## wurtzite AlN (space group P63mc), Hg on Al's site, charge 0, spin 1/2, about C3v symmetry, nucleus: Al with 4 N at 1.89 to 1.92 Å, 7.17 Å from the atom with the most spin
hybrid DFT (HSE06) results
remark: the isotropic part lacks core polarization
isotropic component of the aluminum-27 hyperfine interaction: 4.05 MHz
²⁷Al anisotropic hyperfine constant b (A∥ = a + 2b): 0.94 MHz